DFT results

When iron in No. 225 is calculated with DFT-PBE (remark: doubtful), the elastic stiffness constant C44 is 245.9 GPa, the Poisson's ratio (Voigt–Reuss–Hill average) is 0.244, the polycrystalline P-wave velocity is 7.591 km s⁻¹, the polycrystalline transverse sound velocity is 4.415 km s⁻¹ and the Debye temperature Θ_D from the average sound velocity is 670.0 K. Experimentally, Fe (Im-3m) has a Poisson's ratio of 0.28 (welded) and a transverse speed of sound of 3200 m/s. Experimentally, Fe (phase not stated) has a longitudinal speed of sound of 5950 m/s, or 5.95 km/s (polycrystal, 293 K, isotropic, unbounded solid) and a Debye temperature of 453 K (calorimetric, average over temperature range). When alpha-Bi2SeO5 in Aem2 is calculated with rev-vdW-DF2, the theoretical minimum direct band gap is 2.808 eV. We ran LAK on Hf3TiS3Se5 in P3m1 (remark: doubtful: it includes the strain energy of another functional's geometry) and found that its formation energy per atom is -1.51 eV/atom. We ran DFT-PBE on ordered NiGe0.5Si0.5 in No. 31 and found that its maximum first-shell Ge–neighbour separation r_max is 2.781 angstrom. We ran rev-vdW-DF2 on VPtS4 in P-3m1 (on the lattice of SnPtS4) and found that its average distance from each atom to its closest neighbor is 2.436 angstrom and its average nearest-neighbor distance at the 6-coordinate V site is 2.453 angstrom. We ran DFT-r2SCAN on ordered Sr0.25Ca0.75Si2 in No. 21 and found that its theoretical band-gap energy is 0.00 eV. When ordered Mg0.5Zn0.5O in No. 26 is calculated with PET-OMat-S (machine-learned potential), the V/N is 12.3 A^3/atom. We ran DFT-r2SCAN on SrCaSi in No. 62 (ε_biax = -1% in the (001) plane) and found that its E(ε) − E(0) is 1.431 meV per atom and its mean in-plane normal stress in the tension-positive convention is -0.712 GPa. We ran DFT-PBEsol on MnP-type platinum monogermanide (+2% uniaxial deformation along [010], cell otherwise fixed) and found that its near-Fermi-level density of states (DOS, window half-width ≈ 0.2 eV) is 0.268 states/eV per atom, its E(ε) − E(0) is 4.420 meV per atom and its uniaxial normal stress (compression negative) is 4.073 GPa. When rhombohedral bismuth ferrite in No. 161 (pressure: 2.5 GPa) is calculated with SevenNet-l3i5 (machine-learned potential), the lowest zone-center optical phonon frequency (negative if imaginary) is 97.10 cm^-1. When AgCuAl4 in P4/mmm is calculated with DFT (LDA), the near-Fermi-level density of states (DOS, window half-width ≈ 0.2 eV) is 0.330 states/eV per atom. When BaSrZr2O6 in P4/mmm (-0.75% biaxial strain in the (001) plane) is calculated with PET-MAD-S 1.6 (machine-learned potential), the V/N is 14.4 A^3/atom.